{"formula": "the transition state in the aqueous cleavage of the Al-O bond of AlF2(H2O)-OAl(OH)2(H2O) (a cluster model of Al2O3) by acid hydrolysis with H3O⁺", "case": "3 further explicit waters, etchant at 1 mol/L, hydrolysis; at this point: Al-O breaks", "xc": "ωB97M-V/SMD//B3LYP-D4", "Al-O Wiberg bond order (bond to the leaving group)": 0.07}
{"formula": "β-Si3N4(0001) with 6.0 NH2 and 6.0 NH per nm²", "case": "band of the torsion of NH2 bonded to Si (mixed with the wag of NH2 bonded to Si; one mode per cell) at the reacting site before the step N-H* + N-Hf(NH2)3* → (N)2Hf(NH2)2* + NH3 (earlier: HfCl4 binds at N-H and loses Cl as HCl, then NH3 replaces the grafted group's Cl with NH2, releasing HCl (three times)), 1.5 nm² cell", "xc": "rev-vdW-DF2", "remark": "not checked against measurements", "I_IR per cell (E ⊥ surface) [km/mol]": 0.1}
{"formula": "adsorbed HCN on the Si-terminated (10-12) surface of NbSi2 at a preadsorbed Si coverage of 3.9 atoms nm⁻²", "case": "1.53 nm² cell", "xc": "optB88-vdW//rev-vdW-DF2", "remark": "the same calculation in rev-vdW-DF2 missed its lab check on clean surfaces; the search may have missed a lower arrangement of the layer", "adsorption energy, with more negative values meaning stronger binding [eV]": -1.60}
{"formula": "Al substituting for Co at the coincidence interface of B20 CoSi(001) with Ti-terminated TiN(111)", "case": "one solute atom per 1.15 nm², matched at 6:15 surface cells, rotated by 0°, TiN strained by 1.5% and -2.4%", "xc": "RPBE", "remark": "the same calculation in r2SCAN missed its lab check; an idealized interface, with no sites tried inside the TiN; the interface was relaxed in a higher electronic state; the conductor would break within itself first", "Rice-Wang change in work of separation per solute atom, solute on the CoSi fracture surface (negative if embrittling) [eV]": 0.00}
{"formula": "V_O near the a-Al2O3/a-SiO2 interface", "case": "0.5 Å into the amorphous SiO2 from interface 1", "xc": "DFT-HSE06", "remark": "one site in one model; a lower state of another sort isn't counted; this method missed its lab check", "defect level (+2/0) above E_V of a-Al2O3 [eV]": 2.06}
{"formula": "Si(100)-(2×1), with one H on each dimer atom", "case": "reaction Si-H* + SbCl3 → Si-SbCl2* + HCl (ligand exchange on a hydrogen-ended surface), 1.18 nm² cell", "xc": "RPBE//r²SCAN+rVV10", "remark": "not checked against measurements", "adsorption energy of the reactant before it reacts (negative values mean binding) [eV]": 0.30, "reaction energy from separated reactants to separated products [eV]": 0.74, "energy of reaction from isolated reactants to adsorbed products, before any product desorbs [eV]": 0.87, "desorption energy of the gaseous product [eV]": -0.13}
{"formula": "F interstitial at the coincidence interface between tetragonal MoSi2(110) and N-terminated TaN(0001) (WC structure)", "case": "most stable interstitial site, one solute atom per 0.71 nm², matched at 4:9 surface cells, rotated by 0.1°, TaN strained by 2.8% and 2.5%", "xc": "DFT-r2SCAN", "remark": "not checked against measurements; an idealized interface, with no sites tried inside the TaN", "segregation energy relative to an interstitial site in bulk MoSi2 (negative = favourable) [eV]": -4.93}
{"formula": "carbon-doped oxide (SiCOH) with one CH3 for every three Si (amorphous Si30C10O55H30 model)", "case": "reaction Si-CH3 + CH3OH → Si-OCH3 + CH4 of one molecule with one Si-CH3 bond, at one 1.83 Å bond picked as typical, with the attacked Si bonded to O at 1.61, O at 1.62, O at 1.64 and C at 1.83 Å, and the leaving C to 3 H and 1 Si at angles of 110°, 111° and 112° to the bond", "xc": "r²SCAN on r²SCAN+rVV10 geometries", "remark": "the same calculation in r2SCAN+rVV10 missed its lab check on reaction energies; the glass is a bond-switching model", "net reaction energy (zero at infinitely separated molecule and glass, byproduct evolved as free gas, exothermic negative) [eV]": -1.20}
{"formula": "a 5-atom Sb cluster on Al(111)", "case": "lowest form found, unreacted with the surface", "xc": "RPBE", "remark": "the same calculation in r2SCAN+rVV10 missed its lab check", "E_b/n relative to isolated adatoms (positive = attractive) [eV]": -0.24, "ΔE for detaching one adatom to infinite separation on the surface [eV]": -0.31, "average energy per atom needed to remove all atoms of the cluster from the surface to vacuum as free atoms [eV]": 2.60, "energy required to break up into separate 3- and 2-atom clusters on the surface [eV]": -0.33}
{"formula": "the reaction Si(CH3)2(OC(CH3)(CHC(CH3)(O)))* → acac* + Si(CH3)2* on Cu(111)", "case": "acac: acetylacetonate", "xc": "rev-vdW-DF2", "remark": "not checked against measurements", "reaction energy for separately adsorbed reactants and products [eV]": 0.76}
{"formula": "In_Hf near the a-HfO2/a-InGa3Zn2O8 interface", "case": "0.6 Å into the amorphous HfO2 from interface 2, at a site bonded to 6 O, Fermi level at the VBM of amorphous InGa3Zn2O8, against tetragonal In and hcp Hf", "xc": "DFT-r2SCAN", "remark": "one site in one model; includes a wider rearrangement of the stack; not converged with the cell's size; not checked against measurements", "formation energy for a defect charge of +1 [eV]": 6.22}
{"formula": "the reaction SiH3N(CH3)2* → SiH2N(CH3)2* + H* on Si-terminated tetragonal WSi2(112) precovered with 9.6 CO per nm²", "case": "1.24 nm² cell", "xc": "harmonic transition-state theory on RPBE//rev-vdW-DF2", "remark": "the surface itself rearranges; the layer rearranges into a lower form than its reference; an adsorbed state may be short-lived; the layer has a lower arrangement that the search missed; the barrier may be far too high, as the path may not begin at the reactant's lowest pose; the saddle has no imaginary mode on a rigid slab; counts from the reactant's rearranged layer; the search may have missed a lower arrangement of the layer; may include a further rebuilding of the surface; the layer is metastable; may be too fast, as any rise to the separated fragments isn't counted; the reactant is unbound in this method, so this means little", "log₁₀ of the forward rate constant k_f (s⁻¹) at 200 °C": 3.8, "log₁₀ of the forward rate constant k_f (s⁻¹) at 300 °C": 5.3, "log₁₀ of the forward rate constant k_f (s⁻¹) at 400 °C": 6.4}